Crystal, Functional, Remark, Result
ZnTe(001)–YAs interface, r2SCAN with HSE06 band edges, this method failed a lab check: a barrier's change between two contacts on one III–V crystal; this method failed a lab check: a barrier's change between two nitrides or other such compounds on Si or Ge, Ec − EF at the interface 0.968 eV; EF − Ev at the interface 0.991 eV
"ZrSi2(021) (Cmcm)/InP(110) (F-43m) Schottky contact, fit 2", r2SCAN+rVV10 with HSE06 band edges, this method failed a lab check: a barrier's change between two metals on one substrate, Ec − EF at the interface -0.0534 eV; EF − Ev at the interface 1.44 eV
In(101) (I4/mmm)/CuGaO2(11-20) (R-3m) Schottky contact, r2SCAN+rVV10 with HSE06 band edges, this method failed a lab check: a barrier's change between two metals on one substrate, Ec − EF at the interface 0.826 eV; EF − Ev at the interface 1.61 eV
1L-phosphorene/Pb(111) interface, r2SCAN+rVV10 with HSE06 band edges, "this method failed a lab check: a barrier's change between two contacts, against spectra", Ec − EF at the interface 0.358 eV; EF − Ev at the interface 1.16 eV
FeCo(110) (Pm-3m)/KLaTe2(11-20) (R-3m) Schottky contact, r2SCAN+rVV10 with HSE06 band edges, this method failed a lab check: a barrier's change between two metals on one substrate, Ec − EF at the interface 0.451 eV; EF − Ev at the interface 1.51 eV
HoAs(100) (Fm-3m)/InSb(100) (F-43m) Schottky contact, r2SCAN+rVV10 with HSE06 band edges, this method failed a lab check: a barrier's change between two metals on one substrate; 4f levels left out, Ec − EF at the interface 0.148 eV; EF − Ev at the interface -0.0597 eV
Ni2Si(100) (Pnma)/BaO2H2(001) (P21/c) Schottky contact, r2SCAN+rVV10 with HSE06 band edges, this method failed a lab check: a barrier's change between two metals on one substrate, Ec − EF at the interface 2.13 eV; EF − Ev at the interface 4.34 eV
Tb on BP(001), r2SCAN with HSE06 band edges, this method failed a lab check: a barrier's change between two contacts on one III–V crystal; this method failed a lab check: a barrier's change between two nitrides or other such compounds on Si or Ge; 4f levels left out, Ec − EF at the interface 1.04 eV; EF − Ev at the interface 0.908 eV
Pd4S(100) (P-421c)/Ca2SnO4(010) (Pbam) Schottky contact, r2SCAN+rVV10 with HSE06 band edges, this method failed a lab check: a barrier's change between two metals on one substrate, Ec − EF at the interface 1.27 eV; EF − Ev at the interface 3.21 eV
PtGe(101) (Pnma)/ZnAs2(100) (P21/c) Schottky contact, r2SCAN+rVV10 with HSE06 band edges, this method failed a lab check: a barrier's change between two metals on one substrate, Ec − EF at the interface 0.513 eV; EF − Ev at the interface 0.367 eV
TiW(100) (Fd-3m) [bcc (100)]/NiSi3P4(100) (I-42m) Schottky contact, r2SCAN+rVV10 with HSE06 band edges, this method failed a lab check: a barrier's change between two metals on one substrate, Ec − EF at the interface 0.485 eV; EF − Ev at the interface 0.428 eV
amorphous Hf0.8Ti0.2O2 on 4H-SiC, r2SCAN with hybrid band edges, a learned potential made the glass; this method failed a lab check: barrier for electrons, electron injection barrier 0.417 eV
Pd(001) on rhombohedral perovskite-type LaAlO3(11−20), r2SCAN+rVV10 with HSE06 band edges, -, Ec − EF at the interface 2.20 eV
PrH2(111) (Fm-3m)/GaP(111)B (F-43m) Schottky contact, r2SCAN+rVV10 with HSE06 band edges, this method failed a lab check: a barrier's change between two metals on one substrate; 4f levels left out, Ec − EF at the interface 1.24 eV; EF − Ev at the interface 0.973 eV
"NbAs(001) (I41md)/SiC(100) (F-43m) Schottky contact, fit 2", r2SCAN+rVV10 with HSE06 band edges, this method failed a lab check: a barrier's change between two metals on one substrate, Ec − EF at the interface 0.618 eV; EF − Ev at the interface 1.61 eV
I4/mmm MoSi2(001) on Ia-3 La2O3(110), r2SCAN+rVV10 with HSE06 band edges, this method failed a lab check: a barrier's change between two metals on one substrate, Ec − EF at the interface 1.79 eV; EF − Ev at the interface 3.12 eV